Within optB88-vdW, trigonal Sc3RuGa3Ge2 [P31m] is found to have an average DOS within approximately ±0.4 eV of the Fermi level of 0.342 states/eV per atom.
monoclinic HfNb3C2N2 [Cm] was studied in r²SCAN, where its unit-cell parameter a equals 12.02 Å, its unit-cell parameter b equals 3.086 Å and its lattice parameter c equals 5.343 Å.